Computed values

We ran DFT-r2SCAN on As4Ru6Sc [P-6m2] and found that its real part of the dielectric function at 633 nm is 5.3 and its imaginary part of the dielectric function at 633 nm is 25.

We ran DFT-r2SCAN on chromium dihydride (CrH2) [I4/mmm] and found that its average volume per atom is 6.7 Å³ per atom.

We ran r²SCAN+rVV10 on C16H12N2O3 [P-1] and found that its avg. Bader charge (C) is 0.30 e, its avg. Bader charge (H) is 0.11 e, its avg. Bader charge (O) is -1.19 e and its avg. Bader charge (N) is -1.31 e.

We ran DFT-r2SCAN on Ni4Y3Zn4 [Immm] and found that its real part of the dielectric function at 633 nm is -8.7 and its imaginary part of the dielectric function at 633 nm is 21.